Calculated properties

According to Stillinger-Weber (force field), Cd4SSeTe2 (Pm, No. 6) has a modulus of rigidity (Hill average) of 25.29 GPa, a Hill-averaged Young's modulus of 64.59 GPa, an ω_max(Γ) of the simulation cell of 337.9 cm-1, a mixing energy relative to Cd4SeTe3 and Cd4SeS3 in the Amm2 structure of 26.82 meV per atom, a ν_VRH of 0.277 and an aggregate compressional wave velocity V_P of 3.806 km s⁻¹.
At the DFT-LDA level, AgAsO4Zn (I-4, No. 82) (remark: doubtful: it relaxed to a cell whose proportions differ from the given one's by over 8%) shows a modulus of rigidity (Hill average) of 10.08 GPa, a Hill-averaged Young's modulus of 28.00 GPa, a single-crystal elastic constant C11 of 88.04 GPa, a single-crystal elastic constant C12 of 72.03 GPa, a single-crystal elastic constant C13 of 47.92 GPa and a single-crystal elastic constant C33 of 34.02 GPa.
According to MACE-MPA-0 (machine-learned potential), Ni3Pt (P63/mmc) has a modulus of rigidity (Hill average) of 75.16 GPa, a Hill-averaged Young's modulus of 201.1 GPa, a single-crystal elastic constant C11 of 327.3 GPa, a single-crystal elastic constant C12 of 171.6 GPa, a single-crystal elastic constant C13 of 132.6 GPa and a single-crystal elastic constant C33 of 330.5 GPa.
At the r²SCAN+D3(BJ) level, HgIInTe (P3m1, No. 156) shows a modulus of rigidity (Hill average) of 10.19 GPa, a Hill-averaged Young's modulus of 26.00 GPa, a single-crystal elastic constant C11 of 43.48 GPa, a single-crystal elastic constant C12 of 13.28 GPa, a single-crystal elastic constant C13 of 10.68 GPa and a single-crystal elastic constant C33 of 24.82 GPa.
At the HSE level, AsAuBa2 (Fm-3m, No. 225) shows a modulus of rigidity (Hill average) of 22.41 GPa, a Hill-averaged Young's modulus of 55.90 GPa, a single-crystal elastic constant C11 of 78.16 GPa, a single-crystal elastic constant C12 of 16.17 GPa, a single-crystal elastic constant C44 of 17.99 GPa and a ν_VRH of 0.247.
At the MACE-MPA-0 (machine-learned potential) level, As2Ba2Hg (Cmc21, No. 36) shows a modulus of rigidity (Hill average) of 16.58 GPa, a Hill-averaged Young's modulus of 42.17 GPa, a ν_VRH of 0.272, an aggregate compressional wave velocity V_P of 2.925 km s⁻¹, a transverse elastic wave velocity in the polycrystal of 1.637 km s⁻¹ and a Debye temperature (elastic) of 168.2 K.
At the PET-OMat-S (machine-learned potential) level, Cu2ZnSiS2Se2 (C2) shows a modulus of rigidity (Hill average) of 32.34 GPa, a Hill-averaged Young's modulus of 84.34 GPa and a ν_VRH of 0.304.
At the MACE-MPA-0 (machine-learned potential) level, CGe2Si4Sn (Cm, No. 8) shows a modulus of rigidity (Hill average) of 32.67 GPa, a Hill-averaged Young's modulus of 84.68 GPa, an ω_max(Γ) of the simulation cell of 515.2 cm-1, a ν_VRH of 0.296, an empirical-model Hv of 4.933 GPa and an aggregate compressional wave velocity V_P of 5.263 km s⁻¹.
At the GGA-PBEsol level, HfLi4Pb4Rh4Ti3 (P-43m, No. 215) shows a modulus of rigidity (Hill average) of 51.26 GPa, a Hill-averaged Young's modulus of 135.8 GPa, an ω_max(Γ) of the simulation cell of 406.8 cm-1, a median optical transition energy of 2.465 eV, a mixing energy relative to LiHfRhPb and LiTiRhPb in the F-43m structure of 2.201 meV per atom and a ν_VRH of 0.325.
According to MACE-MPA-0 (machine-learned potential), Hf6PtP2 (P-62m) has a modulus of rigidity (Hill average) of 62.02 GPa, a Hill-averaged Young's modulus of 163.7 GPa, a single-crystal elastic constant C11 of 220.6 GPa, a single-crystal elastic constant C12 of 124.7 GPa, a single-crystal elastic constant C13 of 114.6 GPa and a single-crystal elastic constant C33 of 215.5 GPa.
At the GAM level, Al2As3Ga2P (Pmm2, No. 25) shows a modulus of rigidity (Hill average) of 44.22 GPa, a Hill-averaged Young's modulus of 107.3 GPa, a ν_VRH of 0.214, an empirical-model Hv of 6.677 GPa, an aggregate compressional wave velocity V_P of 5.514 km s⁻¹ and a transverse elastic wave velocity in the polycrystal of 3.327 km s⁻¹.
According to MACE-MPA-0 (machine-learned potential), Co6Cu3Ni (P3m1, No. 156) has a modulus of rigidity (Hill average) of 71.65 GPa, a Hill-averaged Young's modulus of 188.3 GPa, a single-crystal elastic constant C11 of 292.0 GPa, a single-crystal elastic constant C12 of 150.2 GPa, a single-crystal elastic constant C13 of 83.53 GPa and a single-crystal elastic constant C33 of 306.1 GPa.
According to MACE-MPA-0 (machine-learned potential), Fe4PtPd (F-43m) has a modulus of rigidity (Hill average) of 80.01 GPa, a Hill-averaged Young's modulus of 207.4 GPa, a single-crystal elastic constant C11 of 258.1 GPa, a single-crystal elastic constant C12 of 124.9 GPa, a single-crystal elastic constant C44 of 90.42 GPa and a ν_VRH of 0.296.
At the SevenNet-0 (machine-learned potential) level, Cs2GeSeTe (P21/m, No. 11) shows a modulus of rigidity (Hill average) of 4.09 GPa, a Hill-averaged Young's modulus of 10.51 GPa, a ν_VRH of 0.285, an aggregate compressional wave velocity V_P of 1.859 km s⁻¹, a transverse elastic wave velocity in the polycrystal of 1.019 km s⁻¹ and a Debye temperature (elastic) of 94.40 K.
According to PET-OMat-S (machine-learned potential), Ni4P2Sr (P42/mnm, No. 136) has a modulus of rigidity (Hill average) of 69.52 GPa, a Hill-averaged Young's modulus of 177.4 GPa, a single-crystal elastic constant C11 of 194.8 GPa, a single-crystal elastic constant C12 of 88.16 GPa, a single-crystal elastic constant C13 of 105.3 GPa and a single-crystal elastic constant C33 of 200.3 GPa.
According to PET-MAD-S 1.6 (machine-learned potential), Ag8CdSc10Tl (I4/mmm, No. 139) has a modulus of rigidity (Hill average) of 34.43 GPa, a Hill-averaged Young's modulus of 90.13 GPa, an ω_max(Γ) of the simulation cell of 219.8 cm-1, a mixing energy relative to Sc5Ag4Cd and Sc5Ag4Tl in the P4/mmm structure of -2.338 meV per atom, a ν_VRH of 0.309 and an aggregate compressional wave velocity V_P of 4.342 km s⁻¹.
At the SevenNet-l3i5 (machine-learned potential) level, FePd8 (I4/mmm, No. 139) shows a modulus of rigidity (Hill average) of 60.00 GPa, a Hill-averaged Young's modulus of 159.6 GPa, a single-crystal elastic constant C11 of 254.5 GPa, a single-crystal elastic constant C12 of 70.91 GPa, a single-crystal elastic constant C13 of 138.6 GPa and a single-crystal elastic constant C33 of 204.5 GPa.
According to GGA-PBEsol, CuIn2AsS2 (I-4m2) has a modulus of rigidity (Hill average) of 25.00 GPa, a Hill-averaged Young's modulus of 66.72 GPa, a single-crystal elastic constant C11 of 113.9 GPa, a single-crystal elastic constant C12 of 35.08 GPa, a single-crystal elastic constant C13 of 56.16 GPa and a single-crystal elastic constant C33 of 83.86 GPa.
At the MACE-MPA-0 (machine-learned potential) level, Ba2Bi2Sr (P-3m1, No. 164) shows a modulus of rigidity (Hill average) of 5.82 GPa, a Hill-averaged Young's modulus of 15.80 GPa, a single-crystal elastic constant C11 of 25.09 GPa, a single-crystal elastic constant C12 of 16.27 GPa, a single-crystal elastic constant C13 of 14.08 GPa and a single-crystal elastic constant C33 of 26.59 GPa.
According to PET-MAD-S 1.6 (machine-learned potential), AuCuPd2Sn4 (P-3m1, No. 164) has a modulus of rigidity (Hill average) of 24.37 GPa, a Hill-averaged Young's modulus of 67.05 GPa, a single-crystal elastic constant C11 of 114.1 GPa, a single-crystal elastic constant C12 of 93.23 GPa, a single-crystal elastic constant C13 of 60.35 GPa and a single-crystal elastic constant C33 of 153.0 GPa.
At the PET-OMat-S (machine-learned potential) level, La5PtZn4 (P4/mmm, No. 123) shows a modulus of rigidity (Hill average) of 15.57 GPa, a Hill-averaged Young's modulus of 42.27 GPa, a single-crystal elastic constant C11 of 68.97 GPa, a single-crystal elastic constant C12 of 43.25 GPa, a single-crystal elastic constant C13 of 41.02 GPa and a single-crystal elastic constant C33 of 58.17 GPa.
According to PET-MAD-S 1.6 (machine-learned potential), AgCuMg (P4/nmm, No. 129) has a modulus of rigidity (Hill average) of 29.32 GPa, a Hill-averaged Young's modulus of 77.59 GPa, a single-crystal elastic constant C11 of 94.01 GPa, a single-crystal elastic constant C12 of 66.20 GPa, a single-crystal elastic constant C13 of 66.70 GPa and a single-crystal elastic constant C33 of 76.82 GPa.
According to EAM (force field), Co3Pd2Pt (C2/m, No. 12) has a modulus of rigidity (Hill average) of 60.98 GPa, a Hill-averaged Young's modulus of 167.2 GPa, a ν_VRH of 0.371, an aggregate compressional wave velocity V_P of 4.895 km s⁻¹, a transverse elastic wave velocity in the polycrystal of 2.217 km s⁻¹ and a Debye temperature (elastic) of 316.1 K.
According to PET-OMAD-S (machine-learned potential), BaH3In3Sn3Sr2 (R3, No. 146) has a modulus of rigidity (Hill average) of 19.92 GPa, a Hill-averaged Young's modulus of 50.39 GPa, an ω_max(Γ) of the simulation cell of 1062 cm-1, a mixing energy relative to BaInSnH and SrInSnH in the P3m1 structure of 0.290 meV per atom, a ν_VRH of 0.265 and an aggregate compressional wave velocity V_P of 3.287 km s⁻¹.